DFT results

Q: What does hybrid DFT (HSE06) give for SnHg2Zn3S6 in C2?
A: The average DOS within approximately ±0.4 eV of the Fermi level is 0.105 states/eV per atom.

Q: What does DFT-PBEsol give for ZrNbCAs in P-3m1 (P-3m1 order with 10% unlike pairs)?
A: The average DOS within approximately ±0.4 eV of the Fermi level is 0.220 states/eV per atom.